First-principles data

[PBEsol] Zr₄NiPt₃Ge₄ [Pm, #6], +1.5% uniaxial strain along [010]: electronic density of states near the Fermi level (within about 0.4 eV) = 0.350 states/eV per atom, ΔE vs. the undeformed cell = 2.112 meV/atom, applied uniaxial stress (σ > 0 for tension) = 2.818 GPa
[rVV10] C₈H₁₂S₄ [P1̄, #2], at 1.5 GPa: hole effective mass (harmonic mean over directions) = 2.195 m_0